Simulation summary

crystal & symmetry & case & functional & remark & result & lab value \\
\hline
Mo(C6H6)(CO)3 + HI + H2 thermal ALD of Mo on an Mo(110) substrate, reactants dosed in the order listed & - & doses: 10 Pa for 2 s then 100 Pa for 10 s then 100 Pa for 10 s, with 5 s purges & a mean-field microkinetic model on optB88-vdW//rev-vdW-DF2 (worse than guessing on published processes) & this model missed its lab check; the model has no sink for the precursor's carbon, so any that stays limits growth; no growth of Mo, with solid C favoured; that may be false, as this functional puts deposition too far uphill; the lack of growth may be false, as a ligand can't leave in the model & net Mo atom uptake per ALD cycle at 100 °C 0.00 atoms/nm² & - \\
hexagonal La2O3(0001) surface with a hydroxyl density of 10.0 OH/nm² & - & inhibitor layer of (dimethylamino)trimethylsilane (bound by SiMe3(NMe2) + H* → SiC3H9* + C2H7N), in-plane cell area 1.20 nm² & r²SCAN+rVV10 & this method missed its lab check on layers' densities and losses; the slab has a lower form; this layer may not form & full-layer coverage, until sites run out or further molecules gain over 0.5 eV less than the first 2.5 molecules per nm² & - \\
adsorbate-free Ru (0001) facet & - & S atom (bonded to H and C, and to 2 Ru of the surface) of intact adsorbed MeSH, θ = 0.99 nm⁻² & RPBE ΔSCF on r²SCAN+rVV10 geometries & its lab check passed, but had no case like this; at best metastable, as a reacted form is lower & S 2p3/2 binding energy (referenced to the Fermi level, calibrated to one measured line) 164.12 eV & - \\
amorphous Al2O3 with 7.2 OH per 100 Å² of surface & - & reaction O-H* + BCl3 → O-BCl2* + HCl, in-plane cell area 1.11 nm² & HSE06-D3(BJ)//r²SCAN+rVV10 & r2SCAN+rVV10 missed its lab check on barriers; a lower path may exist; includes a surface proton's move; one patch of a glass that a learned potential made; other bonds change too; the saddle may be that of another motion; the slab has a lower form & E_TS − E_IS, with the adsorbed state as initial state (IS) 0.68 eV & - \\
InGaZnO4 & No. 10 & N-Zn pair (N_O–Zn_Ga), Ga and Zn ordered in rows, charge +3, spin 1/2, on the O site with 1 Ga and 3 In at a mean 2.15 Å, about C1 symmetry, nucleus: O with 1 N at 1.35 Å and 3 Zn at 2.07 to 2.19 Å, 1.35 Å from the atom with the most spin & DD-PBE0 on HSE06 geometries & - & ¹⁷O A_iso -13.8 MHz; oxygen-17 anisotropic hyperfine constant b, defined by A∥ = a + 2b -22.5 MHz; electric quadrupole interaction constant eQV_zz/h of O-17 -11.5 MHz; net spin within the atom's Voronoi cell 0.116 electrons & - \\
the reaction Al(CH3)F* → Al(CH3)* + F* on Rh(111) & - & - & harmonic transition-state theory on rev-vdW-DF2 & this method missed its lab check on barriers & 200 °C forward rate constant, log10(k/s⁻¹) -1.8; 300 °C forward rate constant, log10(k/s⁻¹) 0.9; 400 °C forward rate constant, log10(k/s⁻¹) 2.8; log10(k_rev/s⁻¹) at 300 °C, per site at unit coverages 12.1 & - \\
a-InGaZnO (In:Ga:Zn = 1:1:2) & - & Ga atom (bonded to 5 O; 3.74 Å from the defect) at interstitial H (charge -1; as H on metal; nearest metals Zn at 1.5 Å, In at 2.0 Å, In at 3.3 Å, Zn at 3.6 Å and In at 3.7 Å) & DFT (r2SCAN) & not checked against measurements; a learned potential made the glass; usually not the lowest form at this charge; includes a lasting rearrangement of the glass; without the cell's charged background, about 0.2 eV higher per unit of positive charge; with the core hole its sign may differ & Ga 1s BE shift (initial state only) vs. mean Ga BE of the defect-free film -0.38 eV; Ga 1s binding energy shift without final-state effects, relative to the same atom in the absence of the defect -0.01 eV & - \\
wz-ZnO with a cation-site Mg concentration of 16.7% & - & (0001) film, -3% biaxial strain, Zn40Mg8O48 SQS cell, homogeneous polarization switching via the h-BN-like structure & HSE06 on r²SCAN+rVV10 geometries & not checked against measurements & switching barrier E_b 385.4 meV per formula unit & - \\
amorphous TiO2 with 4.1 OH per 100 Å² of surface & - & reaction O-H* + Si(nPr)(OMe)3 → O-Si(nPr)(OMe)2* + MeOH (Si(nPr)(OMe)3 = trimethoxy(propyl)silane), in-plane cell area 1.46 nm² & ωB97M-V//r²SCAN+rVV10 & r2SCAN+rVV10 missed its lab check on barriers; one patch of a glass that a learned potential made; the saddle covers only part of the step; the saddle may be that of another motion & E_TS − E_IS, with the adsorbed state as initial state (IS) 0.53 eV; transition-state energy referenced to the reactants at infinite separation -0.89 eV & - \\
gas-phase ion-pair formation e⁻ + HfCl3(OEt) → HfCl2(OEt)⁺ + Cl⁻ + e⁻ & - & - & PBE0-D3(BJ)//ωB97X-D3(BJ) & not checked against measurements & thermochemical reaction threshold ΔE(0 K) 8.74 eV & - \\
Co2Al5 & No. 194 & - & optB88-vdW//rev-vdW-DF2 & - & ΔH_f -0.5 eV/atom & formation enthalpy -70 kcal/mol (hexagonal) \\
a-InGaZnO (In:Ga:Zn = 1:3:2) & - & Ga atom (bonded to 4 O; 2.80 Å from the defect) at interstitial H (charge -1; as a hydroxyl; nearest metals Ga at 2.3 Å, Zn at 2.5 Å, Ga at 2.8 Å, Zn at 2.8 Å and Ga at 2.9 Å) & LAK on r²SCAN geometries & such values missed their lab check; a learned potential made the glass; metals trap two of the electrons, and in HSE06 such forms are almost never as stable as charge +1; the sign means little, as η is near 1 & C_Q(⁷¹Ga) 22.4 MHz & - \\
gas-phase reaction AlMe2Cl + H2O → AlMe2(OH) + HCl & - & - & transition-state theory on CCSD(T)//ωB97M-V & not checked against measurements; the saddle lies below the separated products; the reactants first form a complex; the barrier from the reactants' complex may be much higher & log10 of the rate per molecule in s⁻¹ at a co-reactant partial pressure of 100 Pa and 200 °C 2.1; log10 of the rate per molecule in s⁻¹ at a co-reactant partial pressure of 100 Pa and 300 °C 2.2; log10 of the rate per molecule in s⁻¹ at a co-reactant partial pressure of 100 Pa and 400 °C 2.3 & - \\
an isolated pair of neutral H and Mo atoms & - & lowest electronic state found, classical scattering by the repulsive part of the potential, by centre-of-mass energy & scalar-relativistic CCSD(T) & not checked against measurements & cross section for momentum transfer at an energy of 100 eV 1.09 Å²; cross section for momentum transfer at an energy of 300 eV 0.512 Å²; cross section for momentum transfer at an energy of 1000 eV 0.172 Å²; cross section for momentum transfer at an energy of 3000 eV 0.0543 Å² & - \\
neutral Li atom interacting with a neutral Sr atom in vacuum & - & collision: head-on, energy: CM frame, electronic state: lowest found & scalar-relativistic r²SCAN & not checked against measurements & r_min(E = 1 eV) 2.299 Å; r_min(E = 3 eV) 1.825 Å; r_min(E = 10 eV) 1.368 Å; r_min(E = 30 eV) 1.052 Å; r_min(E = 100 eV) 0.728 Å; r_min(E = 300 eV) 0.4988 Å & - \\
electron-impact fragmentation of AuCl(N2) gas into the anion AuCl⁻ and the cation N2⁺ & - & - & B2GP-PLYP-D3(BJ)//ωB97X-D3(BJ) & not checked against measurements & thermochemical reaction threshold ΔE(0 K) 14.72 eV & - \\